We ran DFT (PBEsol) on double perovskite Ca<sub>2</sub>CrSbO<sub>6</sub> and found that its energy of formation is -2.35 eV per atom.
When a neutral vacancy on the Te sublattice (V<sub>Te</sub>) (4-fold site) in cadmium mercury telluride (Cd<sub>2</sub>HgTe<sub>3</sub>) (No. 5) (24-atom host supercell, chemical potentials taken from the elemental phases) is calculated with DFT (r2SCAN), the defect formation energy is 1.75 eV.
When MgCd4S5 (R3m) is calculated with DFT (PBEsol), the theoretical smallest direct gap is 1.223 eV.
When the (100) surface plane of rubidium nickel antimonide (Rb<sub>2</sub>NiSb<sub>2</sub>) (No. 63) (7.3 Å thick film) is calculated with HISS+SOC, the theoretical smallest direct gap is 1.800 eV.
When Y2RuCo (Fm-3m) is calculated with DFT (r2SCAN), the lowest optical phonon at the zone centre (negative if imaginary) is 152.2 cm⁻¹.
When the (001) surface of Pd4Ag5 (I4/mmm) (7.9 Å film) is calculated with DFT (LDA), the theoretical band gap is 0.00 eV.
When magnesium manganese oxide (MgMnO<sub>2</sub>) (No. 12) is calculated with DFT (r2SCAN), the theoretical widest gap near the Fermi level is 2.162 eV and the theoretical gap between filled and empty levels is 2.162 eV.
We ran DFT (r2SCAN) on a neutral Ru vacancy (site 3 of 3) in Ru5CoAl6 (P4/mmm) (24-atom cell) and found that its density of states within about 0.4 eV of the Fermi level is 0.631 states/eV per atom.